formula; symmetry; theory; elastic shear modulus [GPa]; E-modulus [GPa]
Sc₃Hf₂N₅; C2/m, No. 12; DFT (r2SCAN); 185; 441